Calculated properties

| compound | symmetry | case | theory | remark | result |
|---|---|---|---|---|---|
| ScPdGa | Pnma, orthorhombic | - | r²SCAN+SOC | - | volume 17.2 Å³ per atom |
| La2PtNi4Sb3 | C222 | Sn substituting for Sb (5-fold site), 1 in 9 | SOGGA | - | density of states within about 0.4 eV of the Fermi level 0.756 states/eV per atom |
| Ti9Sc2Al25 | C2, monoclinic | far pair | BEEF-vdW | doubtful: it includes the strain energy of another functional's geometry | interaction energy of the pair (negative for attraction) 0.590 eV |
| WRuB4 | P-6m2, hexagonal | tungsten-site vanadium, 1 in 4 | r²SCAN | - | density of states within about 0.4 eV of the Fermi level 0.323 states/eV per atom |